Simulation summary

Compound; Symmetry; System; Method; Remark; Result
Y2Rh3Si; R-3m; -; LDA; -; density of states N(E) averaged over approximately EF ± 0.4 eV 0.508 states/eV per atom
WMoS3Se; Pmc2_1; Sb dopant on a S site (site 3 of 3), 1 in 12; SevenNet-l3i5+D3(BJ) (machine-learned potential); -; substitution energy 1.99 eV
YPt2In; -; (010) film, about 9 Å thick (on the ordered crystal's own axes), with Ga for the outermost In; HISS; -; vacuum work function 4.06 eV
Co6NiCu3; P3m1; Pd substituting for Cu (site 1 of 3), 16.7% Pd; r²SCAN; -; "unit cell dimension a 2.499 Å; c-axis length 20.68 Å; mean distance between the dopant and its 12 nearest neighbours 2.582 Å; change in cell volume per atom 2.210 %"
Nb2O5; P-1; Ni substituting for Nb, 1 in 8; HSE06; -; "calculated highest occupied to lowest unoccupied eigenvalue gap 0.835 eV; total spin magnetic moment of the cell 3 Bohr magnetons; largest on-site spin moment 1.295 Bohr magnetons"
NbWMn4; F-43m; Mo dopant on a W site, 1 in 4; r²SCAN; doubtful; substitution energy 0.09 eV
Y2ScAs2; P4/mbm; neutral As interstitial, 30-atom cell, from the pure elements; PBEsol; -; energy of formation -1.23 eV
Pb2SnSTe2; P3m1; (11-20) surface, 11.0 Å film; PET-OMat-S (machine-learned potential); -; surface energy 0.28 J m-2
TaNi2Te2; Pnma; sheet, 2 layers; r2SCAN+rVV10; -; density of states N(E) averaged over approximately EF ± 0.2 eV 0.475 states/eV per atom
MgAuIn; F-43m; (110) facet, 9.1 Å film; LDA; doubtful: it includes the strain energy of another functional's geometry; surface energy 1.04 J m-2
rock-salt HfC; Fm-3m; F substituting for C, 3.7% F; HSE06; -; density of states N(E) averaged over approximately EF ± 0.4 eV 0.122 states/eV per atom
CdHg3Se4; I-42m; Bi dopant on a Se site, 1 in 16; mBEEF; doubtful: it includes the strain energy of another functional's geometry; substitution energy 1.43 eV
BaInAs; Pnma; -; r2SCAN+SOC; -; formation energy from the elements -1.02 eV per atom
BaAu3Bi3; P6_3/m; -; PBEsol; -; "unit cell dimension a 9.623 Å; c-axis length 4.803 Å; ρ 11.69 g/cm3; mean nearest-neighbor separation 2.935 Å; shortest interatomic distance 2.866 Å"
La2Co3Ir; R-3m; -; MACE-MPA-0 (machine-learned potential); -; bulk modulus B 114 GPa
Sc3PtGa2Al3; P-62m; neutral Sc-on-Ga antisite, 27-atom cell, from the pure elements; PBEsol; -; energy of formation 3.62 eV
SnSi3; P-4m2; Ga dopant on a Sn site (site 2 of 2), 1 in 6; HSE06; -; calculated highest occupied to lowest unoccupied eigenvalue gap 0.000 eV
orthorhombic CaNbO3; -; (001) facet, 10.9 Å film; mBEEF; -; density of states N(E) averaged over approximately EF ± 0.2 eV 0.350 states/eV per atom
KScTe4; P4/nbm; -; LDA; -; density of states N(E) averaged over approximately EF ± 0.4 eV 0.298 states/eV per atom
BeAs2; P2_1/c; neutral As interstitial, 48-atom cell; r²SCAN; -; "total spin magnetic moment of the cell 1 Bohr magnetons; largest on-site spin moment 0.270 Bohr magnetons"
K2MnReF12; R-3m; -; SevenNet-0 (machine-learned potential); -; elastic-constant Debye temperature TD 154.6 K
Ag2Cu3In; Cm; (010) surface, 7.6 Å film; r²SCAN; -; vacuum work function 4.23 eV
MgZnO2; Pmc21; neutral Zn interstitial, 32-atom cell, from the pure elements; r2SCAN+rVV10; -; energy of formation 4.39 eV
La4FeOsRh2Si8; Cm; -; r²SCAN; -; "density of states N(E) averaged over approximately EF ± 0.4 eV 0.390 states/eV per atom; excess enthalpy over a mechanical mixture of Amm2 La2FeRhSi4 and Amm2 La2OsRhSi4 -1.064 meV/atom"
Sr3V2O8; R-3m; Al substituting for V, 1 in 8; r²SCAN; -; "total spin magnetic moment of the cell 2 Bohr magnetons; largest on-site spin moment 0.425 Bohr magnetons"
Zr2InN; Cmcm; -; r²SCAN; -; density of states N(E) averaged over approximately EF ± 0.2 eV 0.534 states/eV per atom
Hf3ZrS3Se5; P1; I substituting for Se (site 1 of 5), 1 in 10; PBEsol; doubtful; "total spin magnetic moment of the cell 0.000 Bohr magnetons; largest on-site spin moment 0.000 Bohr magnetons"
NbMoSn2S8; Pmm2; Sb dopant on a Sn site (site 2 of 2), 1 in 4; r2SCAN+rVV10; -; "unit cell dimension a 3.423 Å; b-axis length 12.07 Å; c-axis length 6.199 Å; mean distance between the dopant and its 6 nearest neighbours 2.658 Å; change in cell volume per atom 0.442 %"
Ba2CuP2O8; C2/m; (001) facet, 6.6 Å film; r²SCAN; not the ground state; largest on-site spin moment 0.692 Bohr magnetons
Ir2CoGa4; R-3m; Rh dopant on an Ir site, 1 in 8; r2SCAN+SOC; -; density of states N(E) averaged over approximately EF ± 0.4 eV 0.519 states/eV per atom
GaAl4InP3Sb3; Pm; -; TM; doubtful: the cell isn't fully relaxed; formation energy from the elements -0.20 eV per atom
Ca3Ga2O6; I4/mmm; (101) facet, 11.1 Å film; r²SCAN; -; conduction band minimum below the vacuum level 3.04 eV